r2SCAN meta-GGA gives Cl at an interstitial site in Mg$_{2}$As$_{2}$O$_{7}$·2H$_{2}$O in P2$_{1}$/c, no. 14 a binding energy of one added Cl atom of -1.73 eV, a volume that one added Cl atom takes up of 18.8 Å³ and a change of the cell's net moment with one Cl atom added of 1 μB. r2SCAN meta-GGA predicts that interstitial Cl in Sc2NiAl8 in P4/mmm has a binding energy of one added Cl atom of -2.21 eV, a volume that one added Cl atom takes up of 16.8 Å³ and a change of the cell's net moment with one Cl atom added of 0.00 μB. r2SCAN meta-GGA gives Cl at an interstitial site in Zr$_{3}$RuO in Cmcm, no. 63 (remark: with one O atom pushed out of its site, with the framework broken) a binding energy of one added Cl atom of -0.83 eV. r2SCAN meta-GGA gives interstitial Cl in ScTaN2 in P63/mmc (remark: with one N atom pushed out of its site, with the framework broken) a binding energy of one added Cl atom of -8.55 eV. r2SCAN meta-GGA gives Cl at an interstitial site in monoclinic cobalt monogermanide in C2/m, no. 12 a binding energy of one added Cl atom of -2.62 eV, a volume that one added Cl atom takes up of 21.6 Å³ and a change of the cell's net moment with one Cl atom added of 1.86 μB. r2SCAN meta-GGA gives Cl at an interstitial site in hcp nickel a binding energy of one added Cl atom of -3.74 eV, a volume that one added Cl atom takes up of 20.3 Å³ and a change of the cell's net moment with one Cl atom added of -1.05 μB. r2SCAN meta-GGA predicts that Cl at an interstitial site in Zr$_{8}$C$_{4}$O$_{3}$ in C2/m, no. 12 (remark: with one O atom pushed out of its site, with the framework broken) has a binding energy of one added Cl atom of 0.25 eV. r2SCAN meta-GGA gives Cl at an interstitial site in IrGe in Pnma, no. 62 (remark: in a cell of 16 atoms) a binding energy of one added Cl atom of -2.63 eV and a volume that one added Cl atom takes up of 37.5 Å³. r2SCAN meta-GGA predicts that interstitial Cl in Ti2Ge3Si in C2221 (remark: with the framework broken) has a binding energy of one added Cl atom of -4.02 eV. r2SCAN meta-GGA predicts that Cl at an interstitial site in Sr$_{7}$Nb$_{6}$O$_{21}$ in R$\bar{3}$, no. 148 (remark: with one O atom pushed out of its site, with the framework broken) has a binding energy of one added Cl atom of -0.39 eV.